Lu4SO7 [Cm, monoclinic] was studied in HSE, where its mean atomic volume equals 13 Å³/atom.
Within r²SCAN, V2Se3 [P21/m, monoclinic] is found to have a mean atomic volume of 18 Å³/atom.